With r2SCAN, we obtain for orthorhombic Sc<sub>2</sub>Zn<sub>3</sub>Ga<sub>4</sub> in Cmce an EFG V<sub>zz</sub> (Sc) of 2.69 ×10²¹ V/m², an EFG asymmetry parameter η at the Sc site of 0.10, a magnitude of the Sc quadrupole coupling constant of 14.3 MHz and a highest ν<sub>NQR</sub>(Sc) of 3.06 MHz.
With r2SCAN, we obtain for orthorhombic Pd<sub>8</sub>Sn<sub>2</sub>S in Immm an EFG V<sub>zz</sub> (Sn) of -7.59 ×10²¹ V/m², an EFG asymmetry parameter η at the Sn site of 0.19, an EFG V<sub>zz</sub> (S) of -1.10 ×10²¹ V/m², an EFG asymmetry parameter η at the S site of 0.68, a magnitude of the S quadrupole coupling constant of 1.85 MHz and a highest ν<sub>NQR</sub>(S) of 0.992 MHz.
With r²SCAN+rVV10, we obtain for orthorhombic Sr<sub>2</sub>SnSe<sub>3</sub> in Immm an EFG V<sub>zz</sub> (Sr) of -0.83 ×10²¹ V/m², an EFG asymmetry parameter η at the Sr site of 0.29, a magnitude of the Sr quadrupole coupling constant of 6.11 MHz, a highest ν<sub>NQR</sub>(Sr) of 1.01 MHz, an EFG V<sub>zz</sub> (Sn) of -2.10 ×10²¹ V/m² and an EFG asymmetry parameter η at the Sn site of 0.26.
Calculations on rhombohedral Sr<sub>4</sub>CaMg<sub>2</sub> in R-3m with r2SCAN yield an EFG V<sub>zz</sub> (Ca) of 0.73 ×10²¹ V/m², an EFG asymmetry parameter η at the Ca site of 0.00, a magnitude of the Ca quadrupole coupling constant of 0.725 MHz, a highest ν<sub>NQR</sub>(Ca) of 0.155 MHz, an EFG V<sub>zz</sub> (Mg) of 0.57 ×10²¹ V/m² and an EFG asymmetry parameter η at the Mg site of 0.00.
Calculations on tetragonal NdCuOTe in P4/nmm with r2SCAN yield an EFG V<sub>zz</sub> (Cu) of -0.66 ×10²¹ V/m², an EFG asymmetry parameter η at the Cu site of 0.00, a magnitude of the Cu quadrupole coupling constant of 3.50 MHz, a highest ν<sub>NQR</sub>(Cu) of 1.75 MHz, an EFG V<sub>zz</sub> (O) of 0.40 ×10²¹ V/m² and an EFG asymmetry parameter η at the O site of 0.00.
With r2SCAN, we obtain for orthorhombic YAgAu<sub>2</sub> in Pmmn an EFG V<sub>zz</sub> (Y) of -1.29 ×10²¹ V/m², an EFG asymmetry parameter η at the Y site of 0.55, an EFG V<sub>zz</sub> (Ag) of -2.87 ×10²¹ V/m² and an EFG asymmetry parameter η at the Ag site of 0.72.
With r2SCAN, we obtain for monoclinic Ti<sub>4</sub>NbRu in C2/m an EFG V<sub>zz</sub> (Nb) of -3.81 ×10²¹ V/m², an EFG asymmetry parameter η at the Nb site of 0.98, a magnitude of the Nb quadrupole coupling constant of 29.5 MHz, a highest ν<sub>NQR</sub>(Nb) of 4.51 MHz, an EFG V<sub>zz</sub> (Ru) of 5.06 ×10²¹ V/m² and an EFG asymmetry parameter η at the Ru site of 0.57.
Calculations on rhombohedral La<sub>6</sub>IO<sub>12</sub> in R-3 with r2SCAN yield an EFG V<sub>zz</sub> (La) of -18.5 ×10²¹ V/m², an EFG asymmetry parameter η at the La site of 0.54, a magnitude of the La quadrupole coupling constant of 92.4 MHz, a highest ν<sub>NQR</sub>(La) of 19.2 MHz, an EFG V<sub>zz</sub> (I) of -1.21 ×10²¹ V/m² and an EFG asymmetry parameter η at the I site of 0.00.
With r2SCAN, we obtain for Ba8PtAg2Au in P2/m an EFG V<sub>zz</sub> (Ag) of -1.85 ×10²¹ V/m² and an EFG asymmetry parameter η at the Ag site of 0.73.
With r²SCAN+U, we obtain for rhombohedral Nb<sub>3</sub>Mo(PO<sub>4</sub>)<sub>6</sub> in R3 an EFG V<sub>zz</sub> (Mo) of 0.49 ×10²¹ V/m², an EFG asymmetry parameter η at the Mo site of 0.00, a magnitude of the Mo quadrupole coupling constant of 0.258 MHz and a highest ν<sub>NQR</sub>(Mo) of 0.077 MHz.
Calculations on hexagonal Zr<sub>2</sub>PTe in P6<sub>3</sub>/mmc with r2SCAN yield an EFG V<sub>zz</sub> (Zr) of 0.67 ×10²¹ V/m², an EFG asymmetry parameter η at the Zr site of 0.00, a magnitude of the Zr quadrupole coupling constant of 2.87 MHz, a highest ν<sub>NQR</sub>(Zr) of 0.861 MHz, an EFG V<sub>zz</sub> (P) of 0.76 ×10²¹ V/m² and an EFG asymmetry parameter η at the P site of 0.00.
With r2SCAN, we obtain for rhombohedral Ag<sub>3</sub>CrTi<sub>3</sub>S<sub>8</sub> in R-3m an EFG V<sub>zz</sub> (Ag) of -3.11 ×10²¹ V/m², an EFG asymmetry parameter η at the Ag site of 0.26, an EFG V<sub>zz</sub> (Cr) of -1.74 ×10²¹ V/m², an EFG asymmetry parameter η at the Cr site of 0.00, a magnitude of the Cr quadrupole coupling constant of 6.29 MHz and a highest ν<sub>NQR</sub>(Cr) of 3.15 MHz.
Calculations on Ti3Ni4Al in P4/mmm with r2SCAN yield an EFG V<sub>zz</sub> (Ni) of -1.30 ×10²¹ V/m², an EFG asymmetry parameter η at the Ni site of 0.74, a magnitude of the Ni quadrupole coupling constant of 5.10 MHz, a highest ν<sub>NQR</sub>(Ni) of 2.77 MHz, an EFG V<sub>zz</sub> (Al) of 0.23 ×10²¹ V/m² and an EFG asymmetry parameter η at the Al site of 0.00.
Calculations on AuAsS4 in P-1 with r²SCAN+rVV10 yield an EFG V<sub>zz</sub> (As) of -3.85 ×10²¹ V/m², an EFG asymmetry parameter η at the As site of 0.45, a magnitude of the As quadrupole coupling constant of 29.0 MHz and a highest ν<sub>NQR</sub>(As) of 15.0 MHz.
With r2SCAN, we obtain for tetragonal Pd<sub>4</sub>Cu<sub>3</sub>Bi in P4/mmm an EFG V<sub>zz</sub> (Pd) of -4.21 ×10²¹ V/m², an EFG asymmetry parameter η at the Pd site of 0.60, a magnitude of the Pd quadrupole coupling constant of 67.1 MHz, a highest ν<sub>NQR</sub>(Pd) of 19.0 MHz, an EFG V<sub>zz</sub> (Bi) of -16.5 ×10²¹ V/m² and an EFG asymmetry parameter η at the Bi site of 0.00.
Calculations on triclinic C<sub>9</sub>H<sub>10</sub>EuNO<sub>12</sub> in P-1 with r²SCAN+rVV10 yield an EFG V<sub>zz</sub> (N) of -8.29 ×10²¹ V/m², an EFG asymmetry parameter η at the N site of 0.27, a magnitude of the N quadrupole coupling constant of 4.10 MHz and a highest ν<sub>NQR</sub>(N) of 3.35 MHz.